Computed values

the reaction Mo(CH2CHCH2)* → Mo(CH2CCH2)* + H* on Mo(111)
functional: harmonic transition-state theory on optB88-vdW//rev-vdW-DF2
remark: the same calculation in rev-vdW-DF2 missed its lab check on barriers
log10 of the forward rate constant in s⁻¹ (200 °C): 4.9
log10 of the forward rate constant in s⁻¹ (300 °C): 6.2
log10 of the forward rate constant in s⁻¹ (400 °C): 7.2
log10 of the backward rate constant in s⁻¹ (300 °C, per site at unit coverages): 5.4